Calculated properties

compound; space group; case; theory; remark; result
Ta2O5; Cmmm; W substituting for Ta, 25% W; PW91; doubtful; "net magnetic moment of the simulation cell (spin only) 0.306 Bohr magnetons; largest atomic spin magnetic moment 0.208 Bohr magnetons"
RhPtCo3Al10; #6; neutral Co monovacancy (VCo) (next to 8 Al, 1 Co and 1 Rh), 30-site supercell, all Δμ = 0 relative to the elemental phases; MACE-MPA-0 (machine-learned potential); -; formation energy E_f 1.7 eV
Zr2CN; #47; neutral interstitial N (N_i), +3% equibiaxial strain in (100) ∥ cubic {110}, supercell size: 32 atoms; PBEsol; -; greatest distance moved by any host atom 0.582 Å
ordered Sn0.25Si0.25Ge0.5O2; #10; -; rigid-ion Morse (force field); -; incompressibility 271 GPa
Ta2MoReS4Te4; #6; -; PBE+D3(BJ); -; calculated bandgap 0.0 eV
Al2NP; #160; neutral N monovacancy (VN), calculated in a cell of 28 atoms; WC; doubtful: the moment doesn't fit the electron count, so bands are partly filled on this k-mesh; "net magnetic moment of the simulation cell (spin only) 1.177 Bohr magnetons; largest atomic spin magnetic moment 0.159 Bohr magnetons"
YNi2Si2; #139; substitutional Sb on the Si site (SbSi), 1/10 substitution; PW91; doubtful: it includes the strain energy of another functional's geometry; substitution energy E_sub 1.1 eV
ordered CuTe0.5Se0.5(11-20) surface; #187; 6.1 Å thin film; PBE; -; surface energy σ 0.3 J/m²
ordered NbAs0.5P0.5(100) surface; #44; 10.0 Å thin film; optB88-vdW; -; electronic density of states near the Fermi level (within about 0.2 eV) 0.584 states/eV per atom
ordered Al0.75In0.25As0.25Sb0.75; #6; -; PET-OMAD-S (machine-learned potential); -; "longitudinal wave speed c_L in a polycrystal 4.312 km s⁻¹; S-wave velocity of the polycrystalline material 2.408 km s⁻¹; Debye temperature Θ_D from the average sound velocity 260.6 K"
Ti3MoSi4; #47; substitutional Fe on the Mo site (FeMo), (010) biaxial strain ε_∥ = -1.5% (ordered-cell indexing), 1 of 4 sublattice sites; PBEsol; -; "a-axis lattice constant 3.440 Å; unit-cell parameter b 4.333 Å; cell length c 7.399 Å; ⟨d_NN⟩ (dopant site, 12-fold coordination) 2.668 Å; relative change in mean atomic volume -1.514 %"
w-BN; P63mc; neutral B vacancy, 36-atom cell, N-rich; PBE+D3; doubtful: it includes the strain energy of another functional's geometry; formation energy E_f 5.2 eV